First-principles data

Compound, Symmetry, Functional, Calculated E_g [eV]
Cs₂SeTeS, Cc, HSEsol, 1.6